Calculated properties

IrRh₂Pt (I4̄m2, No. 119) was studied in SevenNet-l3i5 (machine-learned potential), where its softest optical mode frequency at q = 0 (negative if unstable) equals 106.5 cm-1.

Within HSE06, Mn₂N (P6₃/mmc, No. 194) is found to have a softest optical mode frequency at q = 0 (negative if unstable) of 168.7 cm-1.

Au2Ge2BiSb (Pm) (+0.5% uniaxial strain along [001]) was studied in r2SCAN, where its softest optical mode frequency at q = 0 (negative if unstable) equals 38.39 cm-1.

SrOBr (C2/m, No. 12) was studied in LDA (remark: doubtful: it relaxed to a cell whose proportions differ from the given one's by over 8%), where its softest optical mode frequency at q = 0 (negative if unstable) equals 62.73 cm-1.

TaAgCu₄ (F4̄3m, No. 216) was studied in SevenNet-l3i5 (machine-learned potential), where its softest optical mode frequency at q = 0 (negative if unstable) equals 77.52 cm-1.

Within vdW-DF2, HfCu3S4 (P-43m) is found to have a softest optical mode frequency at q = 0 (negative if unstable) of 55.49 cm-1.

ordered GeS₀.₅SeTe₀.₅ (P3m1, No. 156) was studied in r²SCAN+rVV10, where its softest optical mode frequency at q = 0 (negative if unstable) equals 23.74 cm-1.

AlZr4InC2 (P-6m2) was studied in PET-MAD-S 1.6 (machine-learned potential), where its softest optical mode frequency at q = 0 (negative if unstable) equals 62.00 cm-1.

Ta₃TiV₂N₆ (P6̄, No. 174) was studied in PET-OMAD-S (machine-learned potential), where its softest optical mode frequency at q = 0 (negative if unstable) equals 163.4 cm-1.

Within HSE06, PtPd₆Au (Fm3̄m, No. 225) is found to have a softest optical mode frequency at q = 0 (negative if unstable) of 88.93 cm-1.

Within rVV10, GeIBr₂ (C2/m, No. 12) (at 8 GPa) is found to have a softest optical mode frequency at q = 0 (negative if unstable) of 44.03 cm-1.

Be₄Si₃CN₈ (C2, No. 5) (-3.6% uniaxial strain along [001]) was studied in PBEsol, where its softest optical mode frequency at q = 0 (negative if unstable) equals 187.0 cm-1, its mean electronic dielectric constant ε_∞ equals 4.594 and its orientationally averaged refractive index in the long-wavelength limit equals 2.143.

Within PBEsol, Rb₄ZnAs₂ (R3̄m, No. 166) is found to have a softest optical mode frequency at q = 0 (negative if unstable) of 31.13 cm-1.

cubic MnV₂O₄ was studied in PBEsol (remark: not the ground state), where its softest optical mode frequency at q = 0 (negative if unstable) equals -138.8 cm-1.

Within PET-MAD-S 1.6 (machine-learned potential), Ba2Au3Pb (Pmm2) is found to have a softest optical mode frequency at q = 0 (negative if unstable) of 37.15 cm-1.

Within HSE06, LaPd₄Al₃ (R3̄m, No. 166) is found to have a softest optical mode frequency at q = 0 (negative if unstable) of 76.19 cm-1.

ErNbAl₄ (F4̄3m, No. 216) was studied in MACE-MPA-0 (machine-learned potential), where its softest optical mode frequency at q = 0 (negative if unstable) equals 98.70 cm-1.

LaCu₂Au (P4/mmm, No. 123) was studied in PBEsol, where its softest optical mode frequency at q = 0 (negative if unstable) equals -87.96 cm-1.

Within HSE06, HfTaNi6 (P-6m2) is found to have a softest optical mode frequency at q = 0 (negative if unstable) of 90.99 cm-1.

NbV2In3 (C2/m) was studied in PET-OMAD-S (machine-learned potential), where its softest optical mode frequency at q = 0 (negative if unstable) equals 91.07 cm-1.

Within PET-OMat-S (machine-learned potential), LaYCd₂ (Fm3̄m, No. 225) is found to have a softest optical mode frequency at q = 0 (negative if unstable) of 68.15 cm-1.

Within PET-OMAD-S (machine-learned potential), CsCl-type TiRu (+2.25% shear strain between [001] and [110]) is found to have a softest optical mode frequency at q = 0 (negative if unstable) of 210.5 cm-1.

Within r2SCAN, ordered Mg₀.₆Zn₀.₄O (C2/m, No. 12) is found to have a softest optical mode frequency at q = 0 (negative if unstable) of 139.2 cm-1, a mean electronic dielectric constant ε_∞ of 3.608 and an orientationally averaged refractive index in the long-wavelength limit of 1.899.

Within r2SCAN, CaCuIn₂ (Cmcm, No. 63) is found to have a softest optical mode frequency at q = 0 (negative if unstable) of 68.97 cm-1.